formula	space group	method	formation energy from the elements [eV per atom]
rhombohedral Ti₂WRe₅	R3̄m	DFT (r2SCAN)	-0.34
orthorhombic MgMnB₄	Pbam	DFT (r2SCAN)	-0.29